Computed values

1. H_i in amorphous InGaZnO₄, charge -1, as a hydroxyl whose O is bonded to Ga at 1.95 Å, Ga at 2.07 Å, In at 2.53 Å, with the next O 1.98 Å from H: r2SCAN (remark: a learned potential made the glass; this method's wavenumbers just missed their lab check) harmonic wavenumber of the O–H stretching mode 3458 cm⁻¹, d(O–H) 0.981 Å, net Bader charge of H 0.61 e